formula & symmetry & method & volume per atom [Å³/atom] \\
\hline
trigonal GaAlAsSb & P3m1, no. 156 & PET-OMAD-S (machine-learned potential) & 25.6 \\